Simulation summary

ErNi4Ag (#216)
functional: DFT (r2SCAN)
remark: doubtful: it includes the strain energy of another functional's geometry
formation energy: -0.27 eV/atom